Compound	Space group	System	Theory	Remark	Result
(10-10) wurtzite BP surface	-	13.8 Å film	r²SCAN+D4	doubtful: it includes the strain energy of another functional's geometry	E_surf 1.80 J m-2
triclinic Nb₄Ag₃CuO₁₂	#1	-	DFT (r2SCAN)	-	me* 0.68 m_0
trigonal GaIn₄ScN₆	#143	Ge replacing In (site 1 of 2), 1 in 12	DFT-PBEsol	-	ΔE_sub -0.29 eV
tetragonal Pd₂Ti	#139	W replacing Pd, 1 in 18	vdW-DF-cx	doubtful: it includes the strain energy of another functional's geometry	ΔE_sub 2.28 eV
orthorhombic Fe₂TiZr₃As₃	#38	-	hybrid DFT (HSE06)	-	density of states within about 0.4 eV of the Fermi energy 0.351 states/eV per atom; near-EF spin polarization -13.05 %; maximum spin magnetic moment on a single atom 2.850 μ_B; alloy formation enthalpy from the Amm2 parent compounds Ti₄Fe₂As₃ and Zr₄Fe₂As₃ -76.80 meV/atom
Zn5S3Se2	Imm2	(100) surface, 7.7 Å film	DFT (r2SCAN)	-	electron affinity 3.41 eV
monoclinic InSc₂YN₄	#12	neutral N vacancy (next to 1 In, 4 Sc and 1 Y), 32-atom cell	optPBE-vdW	-	calculated widest gap in the density of states around EF 0.753 eV; calculated energy gap between occupied and unoccupied states 0.000 eV
orthorhombic BiSbS₂I₂	#31	-	r²SCAN+D3(BJ)	-	lattice parameter a 4.119 Å; unit-cell parameter b 8.609 Å; cell parameter along the c axis 10.35 Å; D_calc 5.870 g/cm3; mean nearest-neighbour (NN) spacing 2.749 Å; average spacing between neighboring layers 8.608 Å